DFT results

formula; space group; system; theory; remark; result
dissociation of adsorbed CH3N(C)CH2C(CH2)O into adsorbed CH3N(C)CH2C(CH)O and H on Ni(111); -; -; harmonic transition-state theory on rev-vdW-DF2; this method missed its lab check on barriers; "lg(k_fwd/s⁻¹) at 200 °C 7.8; lg(k_fwd/s⁻¹) at 300 °C 8.7; lg(k_fwd/s⁻¹) at 400 °C 9.4; log10 kb (s⁻¹ per site, unit coverages) at 300 °C 8.3"
TaN(100) (cubic, clean, distorted); -; N atom (bonded to 2 C and Si, and to Ta of the surface) of intact adsorbed SiMe3(NMe2), coverage 0.65 per nm²; r²SCAN on r²SCAN+rVV10 geometries; "the thin slab distorts; the surface is metastable, as it has a lower form; at best metastable, as a reacted form is lower"; Q_Bader of N (ground state) -1.46 e
AlSb (aluminium antimonide); -; point defect P_{i}, in the growth that favours it most, with chemical potentials relative to the elements of -0.98 eV for P; r²SCAN+rVV10 with HSE06 band edges; "a lower state may be missing; not checked against measurements"; "formation energy in the +1 charge state with the Fermi level at the valence band maximum 2.85 eV; formation energy in the 0 charge state with the Fermi level at the valence band maximum 3.51 eV; formation energy in the -1 charge state with the Fermi level at the valence band maximum 4.25 eV; formation energy in the -2 charge state with the Fermi level at the valence band maximum 6.72 eV; formation energy in the -3 charge state with the Fermi level at the valence band maximum 8.63 eV; formation energy for EF in the middle of the band gap 3.37 eV"
TiN (titanium(III) nitride); Fm-3m, #225; randomly placed Si atoms on Ti sites, 5.8 per 100 lattice sites, or 12% of the Ti sites; LDA on PBEsol geometries; -; density of states at the Fermi level 0.40 states/(eV atom)
an extra Na atom in amorphous sp²-bonded BN; -; charge +1, Fermi level at mid-gap, mean over cells' lowest sites; PBEsol on r²SCAN geometries; "not checked against measurements; the glass is a bond-switching model; the glass settled further in some cells"; "formation energy in the Na-rich limit (bulk Na reference) -1.41 eV; dissolution energy with respect to a free Na atom -2.56 eV"
adsorbate-free W(110) surface; -; ordered monolayer of the phosphonic acid C18H39O3P (R-PO(OH)2 → RPO3* + H2, R = octadecyl); optB88-vdW on rev-vdW-DF2 geometries; this kind of calculation missed its lab check; most stable coverage by energy per molecule (among 3.54, 4.04 and 4.72) 4.72 molecules/nm²
wurtzite Al0.75Sc0.25N with B on 8.33% of the cation sites; -; (0001) film at +1% biaxial strain, one quasi-random Al32Sc12B4N48 cell; LDA; the same calculation in r2SCAN+rVV10 missed its lab check; "high-frequency dielectric constant perpendicular to the c axis 5.31; ε∞ (E ∥ c) 5.54"
SiBr3CH3 adsorbed on Mo(110); -; -; optB88-vdW//rev-vdW-DF2; the same calculation in rev-vdW-DF2 missed its lab check; "ΔE_ads (negative for stable adsorption) -1.06 eV; energy of formation from CH4(g), SiH4(g), HBr(g) and H2(g) -3.38 eV"
indium gallium oxide (amorphous, 1 In per 1 Ga); -; "O atom (bonded to 2 In and 1 Ga; 3.02 Å from the defect) at interstitial H (charge -1; as a hydroxyl; nearest metals In at 2.4 Å, Ga at 2.5 Å, In at 2.5 Å, In at 2.7 Å and Ga at 3.0 Å)"; LAK on r²SCAN geometries; "such values missed their lab check; a learned potential made the glass; metals trap two of the electrons, and in HSE06 such forms are almost never as stable as charge +1; includes a lasting rearrangement of the glass"; C_Q (e²qQ/h) of ¹⁷O 4.03 MHz
Au2Ga; Cmc2_1, #36; r2SCAN structure, axes a < c < b; PBEsol; -; average Fermi velocity 8.53 ×10⁵ m/s
alpha-Al2O3; R-3c; P on O's site, neutral, 1 unpaired electron, 1e20 defects/cm³; PBEsol (partly with r²SCAN force constants) + T-matrix and Boltzmann transport; "the same calculation in r2SCAN missed its lab check; leaves out scattering by the defect's spin or reorientation"; "mean defect-induced phonon scattering rate at 2 THz 1.4 ns⁻¹; mean defect-induced phonon scattering rate at 3 THz 8.9 ns⁻¹; mean defect-induced phonon scattering rate at 4 THz 56 ns⁻¹; mean defect-induced phonon scattering rate at 6 THz 220 ns⁻¹; mean defect-induced phonon scattering rate at 8 THz 180 ns⁻¹; mean defect-induced phonon scattering rate at 12 THz 190 ns⁻¹"
3C-SiC; F-43m; Sc on C's site, charge +1, Sc relaxed off the site, like an interstitial beside a vacancy, no free-carrier scattering, 1e20 defects/cm³; HSE06 (partly with r²SCAN force constants) + T-matrix and Boltzmann transport; "the same calculation in r2SCAN missed its lab check on dopants that give free carriers; the defect's scattering is probably a little low; may not be converged in the phonon mesh; from a small supercell, whose images affect the defect strongly"; "phonon heat conductivity at a temperature of 200 K 289 W/m·K; phonon heat conductivity at a temperature of 400 K 157 W/m·K; phonon heat conductivity at a temperature of 600 K 114 W/m·K"
non-crystalline Si3N4 with 4.3 surface NH2 and 4.3 surface NH per square nanometer; -; "reaction N-H* + MoCl5 → N-MoCl4* + HCl at a full inhibitor layer of butylamine (bound by BuNH2 → C4H11N*; 1.7 per nm²), 1.16 nm² cell"; r²SCAN+rVV10; "an unconfirmed saddle; one patch of a glass that a learned potential made; the slab has a lower form"; "r‡(Mo–N) for the reacting atoms 1.92 angstrom; shorter active N-H distance in the transition state 1.06 angstrom; reacting N-H distance at the transition state (longer of two) 2.69 angstrom; r‡(Mo–Cl) for the reacting atoms 3.39 angstrom; r‡(H–Cl) for the reacting atoms 2.08 angstrom"
BuSH adsorbed on bare anatase TiO2(101); -; coverage 0.86 per nm², intact; HSE06-D3//r²SCAN+rVV10; not checked against measurements; binding energy to the surface (negative if bound) -1.32 eV
gas-phase dissociative electron attachment e⁻ + Sr(allyl)2 → Sr(allyl)⁻ + allyl; -; -; B2GP-PLYP-D3(BJ)//ωB97X-D3(BJ); not checked against measurements; thermochemical threshold Eth(0 K) 1.63 eV
tetragonal (P42/nmc) ZrO2 with Lu on 6.25% of the cation sites and compensating vacancies on 1.56% of the O sites; -; stress-free, one quasi-random Zr30Lu2O63 cell; r2SCAN; the same calculation in r2SCAN+rVV10 missed its lab check; energy above the polar orthorhombic phase (Pca2_1) 8.5 meV per formula unit